At the AM05 level, Y2TaNbO8 (space group Immm) (remark: doubtful: the cell and its end members may not have kept one structure) shows an energy relative to the composition-weighted average of YTaO4 and YNbO4 in their Cmmm forms of -0.267 meV/atom.